Calculations on Cu on Ge's site in cristobalite-like GeSe2 (I-42d) with r2SCAN+rVV10 (remark: this charge state isn't settled) yield a Bader charge of the Cu atom (defect charge 0) of 0.50 e and a Bader charge of the Cu atom (defect charge -1) of 0.52 e.

With r2SCAN+rVV10, we obtain for a top Cu atom (originally bonded to 4 Cl) carrying 2 SCH3 (the surface has 2 Cl fewer) on CuCl2(001) (1.67 nm² cell) (remark: a lower magnetic state may exist) a Bader charge of the Cu atom of 0.91 e, a total Bader charge of the ligands of -0.39 e, an outward displacement of the Cu atom of 0.07 Å, a length of the Cu atom's shortest bond to the surface of 2.30 Å and a number of the Cu atom's remaining bonds to the surface of 3.

Calculations on Cu on Si's site in HfSiO4 (I41/amd) with DFT-r2SCAN (remark: this charge state isn't settled) yield a Bader charge of the Cu atom (defect charge 0) of 1.48 e.

With r2SCAN+rVV10, we obtain for a top Cu atom (originally bonded to 3 O) carrying 2 Cl (the surface has 2 H on its O atoms) on bare CuO(111) (1.39 nm² cell) (remark: a state may be metastable; r2SCAN+rVV10 distorts this crystal's cell) a Bader charge of the Cu atom of 1.09 e, a total Bader charge of the ligands of -1.17 e, an outward displacement of the Cu atom of 0.26 Å, a length of the Cu atom's shortest bond to the surface of 1.93 Å and a number of the Cu atom's remaining bonds to the surface of 3.